Computed values

Pt3S2Se4 [C2/m, #12], neutral selenium-on-sulfur antisite defect, 27-atom supercell, elemental reference states by PET-OMat-S (machine-learned potential) (remark: doubtful: it includes the strain energy of another functional's geometry) => E_form 0.00 eV
InGa2N3 [P3m1, #156], neutral gallium-on-nitrogen antisite defect (site 1 of 6), 36-atom supercell, elemental reference states by DFT-PBEsol => E_form 5.53 eV